| compound | space group | case | functional | remark | conduction-band effective mass [m₀] |
|---|---|---|---|---|---|
| Ag2CuPO4 | No. 1 | - | DFT-HSE06 | - | 0.63 |
| orthorhombic ZnGeN2 | Pna21 | +1.5% uniaxial strain along [100] | mBJ | - | 0.25 |
| K2BaMnV2O8 | P-3m1 | -2% biaxial strain in the (11-20) plane | EV93 | doubtful: the result may have an error that comes from the set-up or the analysis | 1.84 |
| ZnP2 | Pna21 | at 20 GPa | DFT-HSE06 | - | 0.41 |